* Na2LaBiS4 [P2/m]: r2SCAN formation energy per atom -1.52 eV atom⁻¹
* HgMg3S2Te2 [P3m1]: SevenNet-l3i5 (machine-learned potential) arithmetic mean of the Voigt and Reuss shear moduli 14.59 GPa, Young's modulus (Voigt–Reuss–Hill average) 39.00 GPa, C11 60.40 GPa, C12 33.38 GPa, C13 26.21 GPa, C33 65.91 GPa
* tetragonal Ba2AgAsO6 [No. 87]: r2SCAN effective mass of electrons 2.32 m_0
* Rh2Ru [Immm]: PBEsol cell volume per atom 13.4 Å3/atom